Calculated properties

Compound & System & Method & Remark & Nuclear quadrupole coupling constant of ⁵⁵Mn [MHz] \\
\hline
alpha-GaN & $\mathrm{Mn_{Ga}}$, charge +1, spin 3/2, about Cs symmetry, nucleus: Mn with 4 N at 1.87 to 1.91 Å, part of the defect and with the most spin & PBEsol on HSE06 geometries & not checked against measurements & 68.9 \\